When the reaction O-H* + Hf(NMe2)4 → O-Hf(NMe2)3* + HNMe2 (Hf(NMe2)4 = tetrakis(dimethylamido)hafnium) at a full inhibitor layer of 1-octanethiol (bound by OctSH + OH* → C8H17S* + H2O; 4.2 per nm²), less one molecule per cell, on OH-terminated amorphous HfO2 (6.7 OH nm⁻²) (cell footprint 1.19 nm²) is calculated with HSE06-D3(BJ)//r²SCAN+rVV10 (remark: not checked against measurements; an unconfirmed saddle; one patch of a glass that a learned potential made), the transition-state energy relative to the separated reactants is 1.08 eV, the activation barrier from the adsorbed state is 1.85 eV and the change in transition-state energy on inhibition, inhibited minus uninhibited, most favourable site on each surface is 3.14 eV.
We ran r²SCAN+rVV10 on the reaction Mo(CO)6 → Mo(CO)5* + CO* at a full inhibitor layer of hexanethiol (bound by HexSH → C6H13S* + ½ H2; 5.6 per nm²), less one molecule per cell, on clean TiN(100) (cell footprint 1.78 nm²) (remark: not checked against measurements; from a constrained structure, not a true saddle) and found that its transition-state energy relative to the separated reactants is 5.66 eV, its activation barrier from the adsorbed state is 6.21 eV and its change in transition-state energy on inhibition, inhibited minus uninhibited, most favourable site on each surface is 6.75 eV.